crystal; symmetry; theory; calculated energy band gap [eV]
orthorhombic Ra3Am2O5Te; #47; r2SCAN; 0.4